DFT results

Compound; Space group; System; Functional; Remark; Result
a free-standing (010) film of 5 cation layers cut from β (C2/m) Ga2O3; -; indexed on a 12.2 × 3.0 × 5.8 Å cell, bare; one-shot HSE06 on r²SCAN+rVV10 orbitals and geometries; "not checked against measurements; it may have no barrier to the lower form; only metastable; the k-mesh can miss a band edge"; "electron affinity E_ea of the termination with the higher vacuum energy, using the bulk conduction band edge 5.18 eV; electron affinity χ of the lower-E_vac face, referenced to the bulk conduction band minimum 4.41 eV"
Pt(111) (clean surface); -; "tricarbonyl(trimethylenemethane)ruthenium adsorbed on a full inhibitor layer of butanethiol (bound by BuSH → C4H9S* + ½ H2; 5.4 per nm²), simulation cell cross-section 1.67 nm²"; optB88-vdW//r²SCAN+rVV10; not checked against measurements; non-dissociative adsorption energy (negative if bound) -0.54 eV
gas-phase reaction NiCl2(tmeda) → NiCl2 + tmeda; -; tmeda: tetramethylethylenediamine; ωB97M-V//PBE0-D3(BJ); "not checked against measurements; unsure, as CCSD(T) disagrees"; "enthalpy of bond dissociation at 298 K 231.9 kJ/mol; G(products) − G(reactants) at 298 K and 1 bar 178 kJ/mol; G(products) − G(reactants) at 500 K and 1 bar 142 kJ/mol; G(products) − G(reactants) at 700 K and 1 bar 108 kJ/mol"
an isolated pair of neutral O and Cs atoms; -; lowest electronic state found, relative to the separate atoms; scalar-relativistic Hartree-Fock; not checked against measurements; "V(r = 1.8 Å) 1.092 eV; V(r = 2 Å) -0.375 eV"
diamond cubic Si; Fd-3m; interstitial Fe, charge +1, spin 3/2, about C3v symmetry, nucleus: Si with 4 Si at 2.35 to 2.39 Å and 1 Fe at 2.78 Å, 2.78 Å from the atom with the most spin, mean of 3 alike; r²SCAN on HSE06 geometries; -; net unpaired spin inside the atomic Voronoi polyhedron -0.019 electrons
amorphous InGaZnO4; -; "Ga atom (bonded to 4 O; 3.70 Å from the defect) at interstitial H (charge +1; as a hydroxyl; nearest metals In at 2.4 Å, In at 2.6 Å, Ga at 2.9 Å, In at 3.0 Å and Ga at 3.1 Å)"; HSE06 on r²SCAN geometries; "such values missed their lab check; a learned potential made the glass"; gallium-71 quadrupolar coupling C_Q -12.5 MHz
monoclinic hafnium oxide; P2₁/c, #14; point defect Ni_Hf, energetically preferred configuration in each charge state; r2SCAN; "the spin is unsure; not checked against measurements"; V_rel (q = 0) -1.2 Å³
methylated amorphous SiO2 (a model of SiOCH), with 2.8 Si-CH3 and 1.4 OH per nm²; -; SiH4 adsorbed, 1.45 nm² cell; r²SCAN+rVV10; "one patch of a glass that a learned potential made; the slab may have a lower form"; "minimum Si(molecule)–O(surface) distance 3.48 Å; Q_Bader(adsorbate) 0.01 e"
Mo(PF₃)₆/SiHCl₃/H₂ thermal ALD of Mo₃Si (dosed in that order) on Si-terminated Mo₃Si(110); -; doses: 10 Pa for 2 s then 100 Pa for 10 s then 100 Pa for 10 s, with 5 s purges; a mean-field microkinetic model on optB88-vdW//rev-vdW-DF2 (worse than guessing on published processes); "this model missed its lab check; no growth of Mo3Si; that may be false, as this functional puts deposition too far uphill; not yet steady"; "net areal density of Mo atoms added per cycle at 100 °C 0.00 atoms/nm²; net areal density of Si atoms added per cycle at 100 °C 0.038 atoms/nm²"
clean RuAl(110) surface; -; "surface Al atom (bonded to 6 Ru and 4 Al, and to 2 C and Ru of the adsorbate; 0.1 Å below the adsorbate-free surface's top heavy atom) beside reacted tricarbonyl(2,3-dimethylbutadiene)ruthenium (split into C8H10O2Ru (on Al and Ru) and CO (on Ru)), surface coverage 1.00 nm⁻²"; r²SCAN ΔSCF on r²SCAN+rVV10 geometries; "its lab check passed, but had no case like this; other products may be lower"; "XPS chemical shift of Al 2p3/2 from the substrate component 0.64 eV; Al 2p3/2 initial-state shift vs. the substrate line 0.66 eV; final-state contribution to the Al 2p3/2 core-level shift relative to the substrate peak -0.02 eV"
bare Mo(110); -; "Ti atom (in Cl2Ti; bonded to 2 Cl, and to 4 Mo of the surface) of reacted TiCl4 (split into Cl2Ti (on Mo) and 2 × Cl (on Mo)), coverage 0.89 per nm²"; r²SCAN on r²SCAN+rVV10 geometries; other products may be lower; "net Bader charge of the titanium atom in the ground state 1.30 e; net Bader charge of the core-ionized titanium atom, core-hole charge included 0.92 e; adsorbate's uptake of Bader electrons in response to core ionisation (overstates the charge transfer) 1.30"
free pair of neutral carbon and phosphorus atoms; -; lowest-energy state found, classical scattering from the repulsive branch, as a function of c.m. collision energy; scalar-relativistic LDA; not checked against measurements; "diffusion cross-section Q⁽¹⁾ at E = 100 eV 1.89 Å²; diffusion cross-section Q⁽¹⁾ at E = 300 eV 0.940 Å²; diffusion cross-section Q⁽¹⁾ at E = 1000 eV 0.389 Å²; diffusion cross-section Q⁽¹⁾ at E = 3000 eV 0.144 Å²"
the gas-phase ion-pair formation e⁻ + Al2Cl6 → AlCl3⁺ + AlCl3⁻ + e⁻; -; -; r²SCAN-D4//ωB97X-D3(BJ); not checked against measurements; thermodynamic energy threshold E_thr at 0 K 11.01 eV
clean Ir(111) slab; -; etch step Cl2(g) → Cl (on 1 Ir) + Cl (on 3 Ir) (Cl2 breaking its Cl-Cl bond), 1.02 nm^2 surface supercell; RPBE//r²SCAN+rVV10; not checked against measurements; energy of the product relative to the separated reactants -2.22 eV
gaseous Rh(acac)(C4H6); -; name: (acetylacetonato)(butadiene)rhodium; binary-encounter-Bethe (BEB) theory on Hartree-Fock orbitals with an ωB97M-V threshold; "not checked against measurements; Hartree-Fock's electronic state may differ from DFT's"; "σ_max (total electron-impact ionization) 28.9 Å²; electron energy E_max at peak ionization cross section 80 eV"
monoclinic zirconia; -; Hᵢ-C_O, energetically preferred configuration in each charge state; HSE06; not checked against measurements; "change in defect formation energy at -1.5% volumetric strain under hydrostatic deformation, charge state +1, Fermi level at the VBM 46 meV; change in defect formation energy at +1.5% volumetric strain under hydrostatic deformation, charge state +1, Fermi level at the VBM -51 meV; ΔE_form (-2% biaxial strain, (001) plane, q = +1, E_F at VBM) 175 meV; ΔE_form (+2% biaxial strain, (001) plane, q = +1, E_F at VBM) -211 meV; ΔE^f (q = +1, E_F = E_v, σ ∥ [100], ε = -1%) 2 meV; ΔE^f (q = +1, E_F = E_v, σ ∥ [100], ε = +1%) -1 meV"
HZO (HfZrO₄); Pc, #7; F_O-F_O, atomically ordered alloy, global-minimum geometry for each charge state q; DD-r²SCAN; "the pair may not be bound; its two charges lie on unlike sites or axes; not checked against measurements"; "transition level ε(2+/2-) measured from the VBM 5.50 eV; pressure coefficient of the (+2/-2) charge transition level with respect to the valence band edge 7 meV/GPa; pressure dependence of the (+2/-2) level depth below E_C, d(E_C − E_T)/dP 7 meV/GPa"
clean RuO₂(110) surface; -; reaction H2 → H* + H*, 10 Pa gas pressure, 1.18 nm² cell; transition-state theory on rev-vdW-DF2//r²SCAN+rVV10; "r2SCAN+rVV10 missed its lab check on barriers; its electronic state is in doubt; r2SCAN+rVV10's magnetism here may be an artefact"; "Arrhenius activation energy for reaction from the adsorbed state (250 °C) 0.28 eV; log10 of the rate constant from the adsorbed state in s⁻¹ at 250 °C 9.7; log k_b (base 10, backward reaction, s⁻¹) at 250 °C 6.3; log₁₀ of the forward reaction rate per surface site (s⁻¹) at 250 °C, back reaction ignored 3.5"
fluorinated In₂O₃(111) surface of the bixbyite phase at a F coverage of 3.4 nm⁻²; -; ligand transfer F* + Si(CH3)3(NMe2) → NMe2* + SiF(CH3)3, which hands NMe2 to a top In atom (originally bonded to 3 O and 3 F), 1.78 nm^2 surface supercell; RPBE//r²SCAN+rVV10; "r2SCAN+rVV10 missed its lab check on barriers; a higher saddle may lie on the way; includes a rearrangement after desorption; the barrier may be largely the molecule's release from another site"; highest overall barrier between any state and a later state, with the desorption step counted 2.69 eV
PF₃⁻ formation from RhCl(PF₃) by gas-phase DEA with loss of neutral RhCl; -; -; B2GP-PLYP-D3(BJ)//ωB97X-D3(BJ); "not checked against measurements; a ground state's spin is unsure"; thermodynamic energy threshold E_thr at 0 K 2.26 eV
SiC; P63mc; 4H polytype, in biaxial tension in (0001), equal strains in the plane, free along its normal; r2SCAN; -; "stored elastic energy when biaxially strained by 0.8% 2.5 meV/atom; stored elastic energy when biaxially strained by 2% 15.3 meV/atom; stored elastic energy when biaxially strained by 4% 58.6 meV/atom; stored elastic energy when biaxially strained by 6% 125.8 meV/atom; stored elastic energy when biaxially strained by 8% 213.2 meV/atom; stored elastic energy when biaxially strained by 10% 317.2 meV/atom"
aqueous-phase attack of the OH⁻ ion that cleaves the Si–N bond of Si(NH₂)₃-NHSiF₃ (a cluster representing silicon nitride); -; 3 extra explicit H2O, [etchant] = 1 M, associative pathway; ωB97M-V/SMD//B3LYP-D4; "this method missed its lab check; ωB97M-V's Si-N barriers are far below those from measured etch rates"; "overall free-energy barrier ΔG‡ (25 °C, largest climb from the reactants or any earlier minimum) 68.2 kJ/mol; decadic logarithm of the Eyring–Polanyi rate per bond in s⁻¹ at 25 °C with etchant at 1 mol dm⁻³ 0.8; per-bond log_10(k_TST/L mol⁻¹ s⁻¹) at 25 °C in the dilute limit 0.8"
the reaction SiH2I2* → SiH2I* + I* on Si-terminated C54-TiSi2(111); -; -; rev-vdW-DF2; "this method missed its lab check; a pose with a barely broken bond is lower; it probably has a faster way to split"; transition-state energy relative to the adsorbed reactant 0.36 eV
gaseous Al(C5Me5)Me2; -; name: dimethyl(pentamethylcyclopentadienyl)aluminium; binary-encounter-Bethe (BEB) theory on Hartree-Fock orbitals with an ωB97M-V threshold; not checked against measurements; "σ_max (total electron-impact ionization) 32.6 Å²; electron energy E_max at peak ionization cross section 72 eV"